{"formula": "Ta(CH3)Cl* → TaCl* + CH3* on TaN(10-11) (ε phase, N-term.)", "xc": "rev-vdW-DF2", "transition-state Ta–C bond length for the bond being broken [Å]": 3.04, "magnitude of the imaginary vibrational wavenumber at the saddle point, slab kept rigid [1/cm]": 61, "net Bader charge of the adsorbate at the transition state [e]": 0.21, "ZPE difference between transition state and initial state [eV]": -0.07}